Calculated properties

| compound | system | theory | remark | core-level Li 1s binding-energy shift (relative to Li on Zn's site at charge -1) [eV] |
|---|---|---|---|---|
| ZnO | Li–vacancy defect pair (Li_Zn–Vac_O), charge +1, atom: Li with 3 O at 1.87 to 1.88 Å, part of the defect | PBEsol ΔSCF on r²SCAN geometries | such values missed their lab check, which had only other elements | 1.23 |